First-principles data

Task: estimate the HSE06 result for orthorhombic barium monosilicide (space group P2<sub>1</sub>2<sub>1</sub>2<sub>1</sub>).
Answer: calculated band gap 0.37 eV

Q: What does r2SCAN give for orthorhombic Ni<sub>6</sub>Pd<sub>6</sub>Y<sub>5</sub> (space group Imm2) (remark: the magnetic order is undecided)?
A: The net moment is 0.04 μB/atom.

Task: estimate the r2SCAN result for trigonal Au<sub>2</sub>CNb<sub>2</sub> (space group P-3m1).
Answer: volume 15.6 Å³/atom

Task: estimate the PBEsol result for rhombohedral calcium orthotellurate (space group R-3).
Answer: bulk modulus 108 GPa

Q: What does r2SCAN+rVV10 give for tetragonal Al<sub>4</sub>Li<sub>2</sub>MgTe<sub>8</sub> (space group P-4)?
A: The net moment is 0.00 μB/atom.

Q: What does r2SCAN+U give for rhombohedral Mo<sub>5</sub>O<sub>12</sub> (space group R-3c)?
A: The shear modulus is 23 GPa and the Young's modulus is 61 GPa.

Task: estimate the r2SCAN result for the (001) surface plane of tetragonal ordered ReGa<sub>0.5</sub>Al<sub>0.5</sub>Si (space group P4mm) (remark: may be polar).
Answer: surface energy 2.02 J/m2

Q: What does r2SCAN+rVV10 give for hexagonal MoSe<sub>6</sub>TaTlW (space group P-6)?
A: The net moment is 0.00 μB/atom.